Compound & Symmetry & Case & Method & Remark & Result & experimental value \\
\hline
cubic CrRh$_7$ & Fm-3m & Mo at the Cr position, 1 in 4 & BEEF-vdW & doubtful & net spin magnetic moment per cell 6.33 Bohr magnetons & - \\
WPt2Ni2 & C2/m & (001) surface, 8.6 Å film & GGA-PBEsol & - & electronic density of states near the Fermi level (within about 0.2 eV) 1.154 states/eV per atom & - \\
trigonal CoPdNi$_2$ & P3m1 & - & MACE-MPA-0 (machine-learned potential) & - & Hill shear modulus 81.25 GPa; VRH Young's modulus 213.9 GPa; elastic tensor component C$_{11}$ 325.4 GPa; elastic tensor component C$_{12}$ 162.7 GPa; elastic tensor component C$_{13}$ 112.4 GPa; elastic tensor component C$_{33}$ 325.0 GPa & - \\
orthorhombic Pd$_2$CdIn$_5$ & Amm2 & - & r²SCAN & - & electronic density of states near the Fermi level (within about 0.4 eV) 0.335 states/eV per atom & - \\
trigonal MgZnO$_2$ & P3m1 & In at the Zn position, 1 in 9 & DFT-LDA & - & calculated maximum gap around the Fermi energy 1.345 eV; calculated highest occupied to lowest unoccupied eigenvalue gap 0.000 eV & Mg0.5Zn0.5O (alloy): band gap = 4.5 eV (film, metastable solid solution) \\
tetragonal CuAl$_8$ & I4/mmm & (110) slab, 11.9 Å film & PET-OMAD-S (machine-learned potential) & - & surface energy σ 1.01 J/m^2 & - \\
cubic MgRh$_2$ & Fd-3m & Pb at the Mg position, 25% Pb & r²SCAN & - & electronic density of states near the Fermi level (within about 0.4 eV) 0.839 states/eV per atom & - \\
reidite (zirconium orthosilicate) & - & Mg at the Zr position, 1 in 8 & HSE & - & calculated maximum gap around the Fermi energy 5.150 eV; calculated highest occupied to lowest unoccupied eigenvalue gap 0.016 eV; net spin magnetic moment per cell 2 Bohr magnetons; maximum site-projected spin moment 0.262 Bohr magnetons & undoped ZrSiO4 (amorphous): band gap = 6.0 eV \\
cubic AuSnBi & F-43m & neutral Bi-on-Au antisite, 24-atom cell, from the pure elements & SevenNet-l3i5 (machine-learned potential) & - & formation energy 0.67 eV & - \\
Tl2PdBr4 & P4/mmm & neutral Pd vacancy, 28-atom cell & HSE & doubtful & calculated maximum gap around the Fermi energy 1.651 eV & - \\
Pt$_2$S$_3$Se & - & 2D sheet & GGA-PBEsol & - & EA 4.53 eV & - \\
Ca2GdO3 & C2/m & Hf substituting for Ca, 1 in 8 & GGA-PBEsol & - & electronic density of states near the Fermi level (within about 0.4 eV) 0.378 states/eV per atom; spin polarisation of the electronic states near the Fermi level 0.08 %; net spin magnetic moment per cell 0.222 Bohr magnetons; maximum site-projected spin moment 6.854 Bohr magnetons & - \\
Cd2Hg3Se2Te3 & Cm & neutral Se-on-Te antisite (next to 1 Cd and 3 Hg), 30-atom cell, from the pure elements & DFT-LDA & doubtful: it includes the strain energy of another functional's geometry & formation energy 0.02 eV & - \\
hexagonal CaAu$_2$In & P6$_3$/mmc & Ga at the In position, 1 in 8 & r²SCAN & - & substitution energy E$_{sub}$ 0.22 eV & - \\
tetragonal Rb$_4$GaI$_5$ & I4 & (100) slab, 11.2 Å film & r²SCAN & - & IP 5.16 eV & - \\
monoclinic Hf$_4$S$_2$Se$_5$Te & Pm & neutral Te monovacancy, 48-atom cell, from the pure elements & rev-vdW-DF2 & doubtful: it includes the strain energy of another functional's geometry & formation energy 2.36 eV & - \\
tetragonal Ce$_2$Pd$_4$CuGa$_3$ & P-4m2 & - & MS0 & - & calculated band gap 0.00 eV & - \\
orthorhombic KSr$_2$BiO$_5$ & Immm & - & GGA-PBEsol & - & E$_f$ -1.99 eV per atom & - \\
FeCo5 & P4/mmm & (101) surface, 14.3 Å film & GGA-PBEsol & - & WF 4.64 eV & - \\
monoclinic Ag$_3$Al$_5$ & P2/m & neutral Al monovacancy (next to 3 Ag and 9 Al), 32-atom cell, Ag-rich & r²SCAN+SOC & doubtful: it includes the strain energy of another functional's geometry & formation energy 0.79 eV & - \\
monoclinic InGa$_2$AsSb$_2$ & Cm & - & HSEsol & - & calculated band gap 0.25 eV & - \\
marcasite FeS2 & Pnnm & (100) surface, 4.4 Å film & r²SCAN & - & average nearest-neighbour interatomic distance 2.119 angstrom; slab thickness between the outermost nuclei 3.873 angstrom; smallest interatomic separation 2.098 angstrom & - \\
tetragonal Pd$_4$AuZn$_5$ & P4/mmm & (110) slab, 6.1 Å film & r²SCAN & doubtful & electronic density of states near the Fermi level (within about 0.2 eV) 0.277 states/eV per atom & - \\
Ga3AlP3As & Pmm2 & Te substituting for P (site 3 of 6), 1 in 12 & GGA-PBEsol & - & calculated maximum gap around the Fermi energy 0.735 eV; calculated highest occupied to lowest unoccupied eigenvalue gap 0.000 eV & - \\
monoclinic Sr$_2$GeAs$_2$ & P2$_1$/c & - & PBEsol+D3(BJ) & - & E$_f$ -0.92 eV per atom & - \\
monoclinic CoPt$_3$Ni$_2$ & C2/m & (100) slab, 6.5 Å film & r²SCAN & - & WF 4.95 eV & - \\
copper(II) molybdate-III & P-1 & (010) slab, 14.5 Å film & GGA-PBEsol & not the ground state; doubtful: two programs disagree under PBEsol & magnetic moment 0.16 μB per atom & - \\
monoclinic Ga$_3$Al$_2$P$_4$Sb & Cm & (010) slab, 5.9 Å film & r²SCAN & - & surface energy σ 0.88 J/m^2 & - \\
monoclinic Co$_2$TeO$_3$Cl$_2$ & P2$_1$/m & 2D sheet, 1 layer & r²SCAN+rVV10 & - & magnetic moment 0.75 μB per atom & - \\
tetragonal Mo$_3$Pt$_2$Cu$_3$ & P-4m2 & neutral Mo-on-Cu antisite (next to 4 Cu, 4 Mo and 4 Pt), 32-atom cell, from the pure elements & BLYP & doubtful: it includes the strain energy of another functional's geometry & formation energy 0.11 eV & - \\
orthorhombic MnPt$_3$Cu & Cmcm & (010) slab, 9.2 Å film & PBEsol+DMFT & not the ground state & largest persistent d-electron local moment in the paramagnet 3.866 Bohr magnetons; maximum short-time (τ = 0) d-shell moment 3.986 Bohr magnetons & - \\
α-magnesium sesquicarbide & - & - & GGA-PBEsol & - & calculated maximum gap around the Fermi energy 1.574 eV; calculated highest occupied to lowest unoccupied eigenvalue gap 1.574 eV & - \\